DFT results

Task: estimate the DFT-PBEsol result for ZrTiSi$_{2}$ (P2/m).
Answer: volume 16 Å³/atom

Task: estimate the rev-vdW-DF2 result for Zr$_{3}$Se$_{4}$Te$_{2}$ (P$\bar{3}$m1).
Answer: volume 27 Å³/atom